Simulation summary

1. clean Cu(111), reaction [CHO2]* + Ru(tmm)(CO)3 → [CHO2]Ru(tmm)(CO)2* + CO (Ru(tmm)(CO)3 = tricarbonyl(trimethylenemethane)ruthenium) at a full inhibitor layer of HCOOH (bound by HCOOH → CHO2* + ½ H2; 6.7 per nm²), A = 1.48 nm² per cell: r²SCAN+rVV10 (remark: an unconfirmed saddle) Bader charge of the reacting O atom at the transition state -1.22 e, Bader charge of the reacting Ru atom at the transition state 0.91 e, Bader charge of the reacting C atom at the transition state 1.14 e
2. clean Mo(110), reaction C4H11OSi* → CH3* + C3H8OSi* at a full inhibitor layer of methoxytrimethylsilane (bound by SiMe3(OMe) → SiC4H11O* + ½ H2; 2.6 per nm²), A = 1.54 nm² per cell: r²SCAN+rVV10 (remark: other bonds change too) Bader charge of the reacting Si atom at the transition state 1.81 e, Bader charge of the reacting C atom at the transition state -0.58 e, Bader charge of the reacting O atom at the transition state -1.17 e
3. a-HfO2 (6.7 OH/nm²), reaction O-H* + GaCl3 → O-GaCl2* + HCl at a full inhibitor layer of (dimethylamino)trimethylsilane (bound by SiMe3(NMe2) + H* → SiC3H9* + C2H7N; 2.5 per nm²), less one molecule per cell,, A = 1.19 nm² per cell: rev-vdW-DF2//r²SCAN+rVV10 (remark: not checked against measurements; one patch of a glass that a learned potential made) reaction energy (from the separated reactants to the adsorbed products) -1.38 eV, reaction energy (from the separated reactants to the separated products) -1.08 eV
4. hydroxylated wurtzite ZnO(0001), with 5.6 bridging OH per nm², reaction Mo(CO)6 → Mo(CO)5* + CO, 1.08 nm² cell: r²SCAN+rVV10 (remark: the polar slab has an unscreened field) Mo-O distance at the transition state (a bond that the reaction forms) 2.70 Å, Mo-C distance at the transition state (a bond that the reaction breaks) 2.59 Å, lower bound on the transition state's imaginary frequency 177 cm-1
5. clean NiSi(010) facet (space group No. 62 in the Pnma setting, shortest lattice vector b), reaction [C4H9S]* + Hf(NMe2)4 → NMe2* + [C4H9S]Hf(NMe2)3 (Hf(NMe2)4 = tetrakis(dimethylamido)hafnium) at a full inhibitor layer of butanethiol (bound by BuSH → C4H9S* + H*; 4.4 per nm²), less one molecule per cell,, 1.13 nm² periodic slab, gas held at 10 Pa: transition-state theory on r²SCAN+rVV10 (remark: not checked against measurements; from a constrained structure, not a true saddle; other bonds change too; the reference layer relaxed to a lower form; the slab has a lower form; with estimated vibrations) log10 of the reverse rate constant in s⁻¹ (250 °C) -7.1
6. uncovered cubic TaN(100) in a distorted form, reaction Ru(acac)3 → C15H20O6Ru* + H* (by C-H scission, on the surface's metal atoms; Ru(acac)3 = tris(acetylacetonato)ruthenium), A = 1.54 nm² per cell: optB88-vdW//r²SCAN+rVV10 (remark: not checked against measurements; a structure isn't fully relaxed; its electronic state is in doubt; the ideal slab's distortion is peculiar to this cell) reaction energy (from the separated reactants to the adsorbed products) -6.09 eV
7. clean Ru(0001), reaction Hf(NMe2)4 → C8H23HfN4* + H* (by C-H scission; Hf(NMe2)4 = tetrakis(dimethylamido)hafnium) at a full inhibitor layer of 1,3-diisopropylimidazol-2-ylidene (bound by IiPr → C9H15N2* + ½ H2; 1.9 per nm²), less one molecule per cell,, A = 1.57 nm² per cell: r²SCAN+rVV10 reacting C-H distance at the transition state 1.44 Å, reacting H-Ru distance at the transition state 1.69 Å, reacting C-Ru distance at the transition state 2.27 Å
8. clean W(110), reaction MoF6 → MoF5* + F* at a full inhibitor layer of butanethiol (bound by BuSH → C4H9S* + ½ H2; 6.1 per nm²), less one molecule per cell,, 1.48 nm² periodic slab, gas held at 10 Pa: transition-state theory on rev-vdW-DF2//r²SCAN+rVV10 (remark: not checked against measurements; an unconfirmed saddle; the inhibitors move aside, over an unknown barrier; the reference layer relaxed to a lower form; with estimated vibrations) Arrhenius activation energy of the reaction from the adsorbed state (400 °C) 0.01 eV, log10 of the rate constant of the reaction from the adsorbed state in s⁻¹ (400 °C) 13.1, log10 of the reverse rate constant in s⁻¹ (400 °C) 8.3, log10 of the forward rate per site in s⁻¹, ignoring the reverse reaction (400 °C) 4.1
9. fluorine-functionalized amorphous SiO2 at a coverage of 4.1 F/nm², MoOCl4 adsorbed, 1.45 nm² periodic slab, gas held at 10 Pa: transition-state theory on rev-vdW-DF2//r²SCAN+rVV10 (remark: not checked against measurements; one patch of a glass that a learned potential made; the slab has a lower form) log10 of the equilibrium fractional coverage by the intact molecule, ignoring reactions (250 °C) -8.6
10. amorphous MoO3 with 4.1 OH per nm² (a model of molybdenum's native oxide), carrying the product of O-H* + Ru(acac)3 → O-Ru(acac)2* + Hacac, reaction Ru(acac)2* + H2 → RuH(acac)* + Hacac, 1.46 nm² cell: r²SCAN+rVV10 (remark: one patch of a glass that a learned potential made; the precursor's own reaction is doubtful) length of the new Ru-H bond in the product 1.59 Å
11. a-Al2O3 (7.2 OH/nm²), reaction O-H* + MoCl5 → O-MoCl4* + HCl at a full inhibitor layer of (dimethylamino)dimethyl(3,3,3-trifluoropropyl)silane (bound by SiMe2(C2H4CF3)(NMe2) + H* → SiC5H10F3* + C2H7N; 1.8 per nm²), A = 1.11 nm² per cell: r²SCAN+rVV10 (remark: not checked against measurements; an unconfirmed saddle; one patch of a glass that a learned potential made; the slab has a lower form) transition-state energy (relative to the separated reactants) 0.32 eV, activation barrier (from the adsorbed state) 1.18 eV, shift of the transition-state energy by the inhibitor (inhibited less uninhibited surface, each at its best site) 1.64 eV
12. rutile SnO2(110) terminated by 4.7 terminal and 4.7 bridging OH groups per nm², tetrakis(dimethylamido)hafnium adsorbed on a full inhibitor layer of (dimethylamino)trimethylsilane (bound by SiMe3(NMe2) + H* → SiC3H9* + C2H7N; 2.3 per nm²), A = 1.29 nm² per cell: optB88-vdW//r²SCAN+rVV10 (remark: not checked against measurements; sensitive to the slab's thickness) molecular adsorption energy (negative if bound) -0.84 eV